First-principles data

B at the Σ9 symmetric tilt grain boundary with [1-10] tilt axis and (221) habit plane in fcc Cu, areal solute density 1/0.77 nm⁻²
functional: DFT-r2SCAN
remark: not checked against measurements
free-surface segregation energy of an interstitial solute in bulk copper (Cu), solute at its post-cleavage position without relocation (negative if favourable): -0.66 eV